formula  symmetry  case  functional  remark  result
amorphous SiO2 with 4.1 OH per nm²  -  reaction O-H* + SiH3(NMe2) → O-SiH3* + HNMe2 (first ligand exchange), 1.45 nm² cell  r2SCAN+rVV10  not checked against measurements; one patch of a glass that a learned potential made  E_ads before reaction (negative = bound) -0.82 eV; overall reaction energy, from separated reactants to separated products -0.58 eV; overall reaction energy at the best site found, separated reactants to separated products -0.72 eV; E(adsorbed products) − E(separated reactants), before desorption -1.24 eV; E_des (product) 0.66 eV
CH₂NH₂ on Mo(110)  -  -  RPBE//rev-vdW-DF2  the same calculation in rev-vdW-DF2 missed its lab check  energy of formation from CH₄(g), NH₃(g) and H₂(g) 0.83 eV
B-Ta₂O₅  -  K at an interstitial site  r2SCAN  -  nearest-neighbour K–O distance, charge state +1 2.22 angstrom; nearest-neighbour K–O distance, charge state 0 2.23 angstrom
aqueous oxidation of the Si-C bond of Si(OSiH3)3-CH3 (a cluster model of a low-k organosilicate) by H2O2 with F⁻  -  3 further explicit waters, etchant at 1 mol/L, its parts already together, multistep oxidation  ωB97M-V/SMD//B3LYP-D4  this method missed its lab check; the change with temperature is unreliable  ΔG‡(80 °C, largest rise from reactants or any earlier minimum) 169.3 kJ/mol; log10 of the Eyring rate constant per bond (s⁻¹) at 80 °C and 1 M preassociated etchant -12.2
OH adsorbate on a clean GaN(101̄0) substrate  -  coverage 1.01 per nm², intact  rev-vdW-DF2//r2SCAN+rVV10  not checked against measurements  adsorption energy E_ads (negative = exothermic) -2.81 eV
C2 Si1 Ti3  P6₃/mmc, No. 194  Ru substituting for Ti, the lowest of the inequivalent sites  RPBE on r2SCAN geometries  not checked against measurements  heat of solution of ruthenium (references: bulk Ru and bulk Ti) 1.85 eV
Si  Fd3̄m, No. 227  lattice Si atom given an initial recoil energy, bonded to 4 Si, 144-atom cell at 0 K, kicked along [0.78 0.26 1], 25° from pointing at a bonded neighbour, on a line that passes 0.9 Å from the Si atom 3.7 Å ahead, one trajectory after a recoil of 20.6 eV  PBEsol on r2SCAN geometries  not checked against measurements  highest potential energy of any trajectory frame, referenced to the ideal crystal 15.16 eV
gas-phase reaction SiH3(NEt2) + NH3 → SiH3(NH2) + HNEt2  -  -  ωB97M-V//PBE0-D3(BJ)  not checked against measurements; the barrier from the reactants' complex may be much higher  single-step enthalpy barrier at 298 K from separated reactants 105.4 kJ/mol; GTS − ΣG(separated reactants) at 298 K and 1 bar, one step 157 kJ/mol; GTS − ΣG(separated reactants) at 500 K and 1 bar, one step 192 kJ/mol; GTS − ΣG(separated reactants) at 700 K and 1 bar, one step 226 kJ/mol